First-principles data

PBEsol predicts that CaO6ReScSr (space group R-3m) (2 + 2 superlattice) has an atomic volume of 12.5 Å³/atom. PBEsol+D3(BJ) gives cubic Ag2O (space group Pn-3m) (remark: doubtful: it includes the strain energy of another functional's geometry) a heat of formation of 0.07 eV/atom. Experiment gives Ag2O (Pn-3m) a formation enthalpy of -30.56 kJ/mol (298 K). PBE+D3(BJ) predicts that an ultrathin sheet of tantalum disulphide (TaS2) (two layers, parallel, S over Ta) has a cell length a of 3.305 Å, a mean nearest-neighbour distance of 2.469 Å, a height difference Δz between the highest and lowest atoms of 9.119 Å and a distance between the centres of the two layers of 5.980 Å. PBE predicts that AlAs2P2Sb3 (space group Pmm2) (1 + 1 superlattice) has a mean P–neighbor distance (3 nearest neighbors) of 2.610 Å.